Computed values

HSE03 gives a sheet of Tl2HF (remark: doubtful: it includes the strain energy of another functional's geometry) a mixing energy relative to isostructural TlF and TlH sheets of 8.397 meV atom⁻¹.